Computed values

formula, symmetry, functional, result, experiment
InRuO4, P21/c, DFT-r2SCAN, ρ_calc 6.61 g/cm³; energy above the convex hull of competing phases 5 meV/atom; cohesive energy 4.71 eV atom⁻¹, -
Y3MoO7, C2221, r2SCAN+U, ρ_calc 5.48 g/cm³; energy above the convex hull of competing phases 4 meV/atom, -
Ta4BeAl, P4/mcc, DFT-r2SCAN, ρ_calc 13.22 g/cm³; energy above the convex hull of competing phases 1 meV/atom; cohesive energy 6.78 eV atom⁻¹; density of states at the Fermi level 0.471 per eV per atom, -
Dy2Fe14Al3, R3m, DFT-r2SCAN, ρ_calc 7.35 g/cm³; energy above the convex hull of competing phases 20 meV/atom; density of states at the Fermi level 0.57 per eV per atom, -
Li11TiAs5, Cm, DFT-r2SCAN, ρ_calc 2.91 g/cm³; energy above the convex hull of competing phases 12 meV/atom; cohesive energy 2.97 eV atom⁻¹, -
Li3TbTe3, R-3, DFT-r2SCAN, ρ_calc 4.78 g/cm³; energy above the convex hull of competing phases 22 meV/atom, -
Pb3Bi, Pm-3m, r2SCAN+rVV10, ρ_calc 11.18 g/cm³; energy above the convex hull of competing phases 25 meV/atom; cohesive energy 2.92 eV atom⁻¹; density of states at the Fermi level 0.51 per eV per atom, -
hexagonal Ge2Sb2Te5, P-3m1, HSE06+D3, ρ_calc 6.46 g/cm³; energy above the convex hull of competing phases 20 meV/atom, "density 6.441 g/cm³ (trigonal, X-ray density)"